Q: What does PBEsol give for rock-salt BaSe (biaxial ε_∥ = +0.75%, (001) plane)?
A: The mass density is 5.030 g/cc, the mean NN distance is 3.272 angstrom, the shortest bond length from Se to its first coordination sphere is 3.272 angstrom, the maximum distance from Se to its first-shell neighbors is 3.303 angstrom and the relative change in the (001) interplanar spacing is -0.209 %.
In experiments on unstrained BaSe (B1, Fm-3m), the density is 5.02 g/cm³.

Task: estimate the r2SCAN result for Au2CuIn (space group P3m1) (remark: doubtful).
Answer: electronic DOS in a window of about ±0.2 eV centered on the Fermi energy 0.248 states/eV per atom

Q: What does HSE06@PBE give for zinc-blende GaN (space group F-43m)?
A: The calculated energy band gap is 3.0 eV.
Measurements on GaN (F-43m) find a band gap of 3.3 eV (zincblende, 0 K).

Task: estimate the PBE result for NaCl-type LaS.
Answer: electronic DOS in a window of about ±0.2 eV centered on the Fermi energy 0.488 states/eV per atom and average Fermi velocity 8.361 10⁵ m/s

Q: What does LDA give for half-Heusler ZrCoSb (space group F-43m)?
A: The volume per atom is 18 Å3/atom.

Task: estimate the PBEsol result for α′-Ag3In (biaxial ε_∥ = -1.5%, (001) plane) (remark: doubtful: the k-mesh, or the interpolation on it, may be too coarse).
Answer: mass density 10.27 g/cc, maximum distance from In to its first-shell neighbors 2.949 angstrom and relative change in the (001) interplanar spacing 2.929 %

Q: What does PBEsol give for CsCl-type MgSc?
A: The intrinsic resistivity at 300 K is 27 uOhm cm.

Task: estimate the r2SCAN result for SnSi5 (space group I-4m2).
Answer: ΔH_f 0.1 eV atom⁻¹